{"formula": "Al8C3Sn3", "sg": "C2/m", "xc": "PW91", "remark": "doubtful: the k-mesh, or the interpolation on it, may be too coarse", "N(E) within ~0.4 eV of EF [states/eV per atom]": 0.252}